Calculated properties

[r2SCAN] Si (Fd-3m), Zn interstitial at the interstitial-type Frank partial dislocation, Burgers vector 1/3⟨111⟩, line along ⟨110⟩, fault plane (111), core structure: 5/7 ring, with every atom fourfold, one defect per 15.4 Å of line (remark: this method missed its lab check): dislocation binding energy with the Fermi level at the middle of the band gap, positive if attractive, defect charge +1 in the bulk and 0 at the dislocation core = 1.34 eV, defect–dislocation binding energy for q = +1, positive for attraction = 1.07 eV, defect–dislocation binding energy for q = 0, positive for attraction = 1.35 eV
[dielectric-dependent r2SCAN hybrid on r2SCAN geometries] SiC (P6_3mc), S_C at the C core of the basal-plane 30° Shockley partial dislocation, 4H polytype, Burgers vector 1/3⟨1-100⟩, line along ⟨11-20⟩, glide plane (0001), core structure: glide set, with its core atoms paired along the line, one defect per 12.3 Å of line (remark: the same calculation in r2SCAN missed its lab check in Si): dislocation binding energy with the Fermi level at the middle of the band gap, positive if attractive, defect charge +2 in the bulk and 0 at the dislocation core = 2.16 eV